Simulation summary

## hexagonal AlPt in P-6m2
DFT (PBE) results
mean density of states in a window of roughly ±0.2 eV centred on E<sub>F</sub>: 0.268 states/eV per atom
average v<sub>F</sub>: 9.176 10⁵ m/s